DFT results

crystal  space group  system  theory  superconducting transition temperature at a doping of 0.1 holes per atom [K]  critical temperature for superconductivity in anisotropic theory under p-type doping of 0.1 holes per atom [K]  e-ph coupling parameter with 0.1 electrons removed per atom  electron-phonon-coupling-weighted log-average phonon energy at a hole concentration of 0.1 per atom [meV]
Tc$_3$Mo$_3$NaTe$_3$Se$_3$S$_2$  R3, #146  carriers: holes, per-atom: 0.1  GGA-PBEsol  33.2  31.4  3.48  9.9
AgSrLiSiS$_4$  I$\bar{4}$, #82  carriers: holes, per-atom: 0.1  GGA-PBEsol  2.9  3.5  0.65  10.0